Simulation summary

compound & system & functional & remark & result \\
\hline
hydroxylated monoclinic HfO$_{2}$($\bar{1}$11) with terminal and bridging OH densities of 2.3 and 2.3 nm⁻² respectively & band of the antisymmetric C-H stretch of CH3 bonded to C (3 modes per cell) at the reacting site after the step O-H* + GaEt3 → O-GaEt2* + C2H6, 1.3 nm² cell & r2SCAN+rVV10 & such values missed their lab check in r2SCAN+rVV10; the product may have lower forms & position of the band's lowest-lying mode in the harmonic approximation 3055 1/cm; harmonic frequency ω of the band's highest-frequency mode 3077 1/cm \\
α-cristobalite SiO2(101) with 4.9 single silanols per nm² & band of the antisymmetric C-H stretch of CH3 bonded to O (6 modes per cell) at the reacting site before the step O-Hf(OMe)3* + H2S → O-Hf(OMe)2(SH)* + MeOH (earlier: Hf(OMe)4 monomer binds at O-H and loses OMe as MeOH), 1.6 nm² cell & r2SCAN+rVV10 & such values missed their lab check in r2SCAN+rVV10 & position of the band's lowest-lying mode in the harmonic approximation 3053 1/cm; harmonic frequency ω of the band's highest-frequency mode 3075 1/cm \\
adsorbate-free Ru(0001) & band of the bend of CH bonded to two C and Ru (mixed with the C-C stretch of CH bonded to two C and Ru; bend of CH bonded to two C and two Ru; the 3rd highest in wavenumber of 6 such; 2 modes per cell) at the reacting site before the step C5H5* → C5H4* + H* (earlier: Cp is adsorbed alone), 1.0 nm² cell & r2SCAN+rVV10 & such values missed their lab check in r2SCAN+rVV10 & position of the band's lowest-lying mode in the harmonic approximation 1039 1/cm; harmonic frequency ω of the band's highest-frequency mode 1053 1/cm \\
β-Si$_{3}$N$_{4}$(0001) with NH$_{2}$ and NH coverages of 6.0 and 6.0 nm⁻² & band of the Si-N stretch of NH2 bonded to Si (2 modes per cell) at the reacting site before the step N-H* + SiMe3Cl → N-SiMe3* + HCl, 1.5 nm² cell & r2SCAN+rVV10 & such values missed their lab check in r2SCAN+rVV10 & position of the band's lowest-lying mode in the harmonic approximation 833 1/cm; harmonic frequency ω of the band's highest-frequency mode 842 1/cm; ω$_{harm}$ for an E-field along the surface normal 842 1/cm; infrared absorption wavenumber (harmonic approx., in-plane field) 835 1/cm \\
Si(100)-2×1 saturated with one NH$_{2}$ and one H per dimer (NH$_{2}$ groups aligned on one side of the row) & band of the wag of NH2 bonded to Si (2 modes per cell) at the reacting site before the step N-H* + Hf(NEtMe)4 → N-Hf(NEtMe)3* + HNEtMe, 1.2 nm² cell & r2SCAN+rVV10 & - & position of the band's lowest-lying mode in the harmonic approximation 534 1/cm; harmonic frequency ω of the band's highest-frequency mode 543 1/cm \\